clean (0001) surface of hexagonal La2O3, surface O atom (bonded to 2 La, and to C of the adsorbate; 1.2 Å above the adsorbate-free surface's top heavy atom) beside reacted hexafluorobutadiene (split into 3 × F (on La) and C4F3 (on La and O)), surface coverage 0.83 nm⁻² | r²SCAN on r²SCAN+rVV10 geometries (remark: other products may be lower) | ground-state QTAIM charge of O -1.28 e
monoclinic ZrO2 (P21/c), N on O's site next to Ta on Zr's site, charge 0, on the O site with 4 Zr at 2.15 to 2.27 Å | DFT-r2SCAN | net Bader charge of one oxygen atom located 4.7 Å from the centre of the defect -1.30 e